DFT results

| Crystal | System | Method | Remark | Electric field in the film perpendicular to the interfaces (positive in the polarisation direction) [MV/cm] |
|---|---|---|---|---|
| (001)-oriented polar orthorhombic HfO₂ (space group Pca2_1) between short-circuited nitrogen-terminated TiN(111) electrodes | single-domain slab with 8 cation planes, rock-salt-structured TiN strained to match it, abrupt contacts, P = 0 for cubic fluorite | r2SCAN+rVV10 | not checked against measurements; an electrode reconstructed | 10.9 |
| a shorted capacitor of polar (Pca21) Hf0.5Zr0.5O2 (001) between Ir(110) electrodes | 8 cation planes thick, ordered alloy, fcc Ir strained to fit the film, abrupt single-domain model, polarization counted from cubic fluorite | PBEsol on r2SCAN+rVV10 geometries | not checked against measurements | 2.0 |